* Li$_2$CaHf$_2$N$_4$ [No. 166]: r2SCAN meta-GGA bulk modulus 161 GPa
* sulvanite-type Cu$_3$VSe$_4$: r2SCAN meta-GGA bulk modulus 40 GPa